Calculated properties

At the PET-MAD-S 1.6+D3(BJ) (machine-learned potential) level, cubic perovskite BaZrO$_3$ (uniaxial strain ∥ [001]: +1%) shows a strain energy E$_s$ of 1.312 meV atom⁻¹ and a uniaxial stress σ (positive in tension) of 2.802 GPa.